HSE06 predicts that the (11-1) face of C4H8CuN4O8 in C2/c (O (out of HO3) termination above N, H, O, HO2 (out of HO3) and H, from the bulk band edges) has a conduction band minimum below the vacuum level of 4.1 eV. HSE06 gives the (110) face of Ga2Te5 in I4/m (a half layer of Te termination above Te and Te, from the bulk band edges) a conduction band minimum below the vacuum level of 3.9 eV. HSE06 predicts that the (100) face of alpha-La2S3 (S termination above S and LaS, from the bulk band edges) has a conduction band minimum below the vacuum level of 4.7 eV. HSE06 gives the (150) face of Bi2OS2 in Cmc21 (a half layer of O2S2 termination above Bi, from the bulk band edges) a conduction band minimum below the vacuum level of 3.5 eV. HSE06 gives the (001) face of distorted perovskite HfSrS3 (2 S termination above S, from the bulk band edges) a conduction band minimum below the vacuum level of 4.2 eV. HSE06 predicts that the (21-34) face of Ta3TiO6 in R-3 (Ta3TiO6 termination above Ta3TiO6, from the bulk band edges) has a conduction band minimum below the vacuum level of 2.8 eV. HSE06 predicts that the (11-20) face of Cs3B6H12Se4Br in P63mc (2 H termination above Cs, from the bulk band edges) has a conduction band minimum below the vacuum level of 0.3 eV. r2SCAN gives the (0001) face of Cu2CaSrAs2 in P-3m1 (a half layer of Sr termination above CuAs, from the bulk band edges) (remark: The ionisation energy lies outside the usual range, so it may be wrong) a conduction band minimum below the vacuum level of 1.6 eV. HSE06 predicts that the (100) face of Bi2Sr2O5 in P21/m (O termination above Bi, from the bulk band edges) has a conduction band minimum below the vacuum level of 2.4 eV. HSE06 predicts that the (110) face of Gd2BaO4 in Fd-3m (a half layer of Gd termination above O, from the bulk band edges) has a conduction band minimum below the vacuum level of -0.5 eV. HSE06 predicts that the (110) face of GaMg2SbN4 in Pmn21 (GaN termination above MgN, from the bulk band edges) has a conduction band minimum below the vacuum level of 3.2 eV. HSE06 gives the (100) face of Sc4SeS5 in C2/m (Sc termination above 2 S, from the bulk band edges) a conduction band minimum below the vacuum level of 4.9 eV.